DFT results

Task: estimate the GGA-PBEsol result for Ba2LaCu3O7 (Pmmm) (-0.8% biaxial strain in the (001) plane) (remark: doubtful).
Answer: density of states within about 0.4 eV of the Fermi level 0.341 states/eV per atom

Task: estimate the r²SCAN+rVV10 result for Si2CGe (#160) (-3% uniaxial strain along [0001]).
Answer: density of states at the Fermi level 0.146 states/eV per atom, energy relative to the unstrained cell 11.30 meV/atom and uniaxial stress, positive in tension -8.330 GPa

Q: What does GGA-PBE give for Pt2NiGe2 (#38)?
A: The lattice constant a is 7.502 Å, the lattice constant b is 3.472 Å, the lattice constant c is 11.95 Å, the density is 12.68 g/cm³, the mean distance to the nearest neighbour is 2.503 Å and the shortest distance from Ge to its first shell of neighbours is 2.455 Å.

Task: estimate the GGA-PBE result for Si3GeSn2 (#44) (-1% biaxial strain in the (001) plane) (remark: doubtful).
Answer: density of states within about 0.2 eV of the Fermi level 0.110 states/eV per atom